Computed values

| crystal | symmetry | system | theory | remark | unit-cell edge length a [Å] | c-axis length [Å] | change in average atomic volume [%] |
|---|---|---|---|---|---|---|---|
| MoAlN₂ | P3m1 | carbon replacing nitrogen (next to 3 Al and 1 Mo), 5.56% C-doped | r²SCAN | doubtful: the cells may differ in a second way, such as a distortion that only some of them made, so their differences needn't come from the stated change | 3.083 | 5.556 | 2.798 |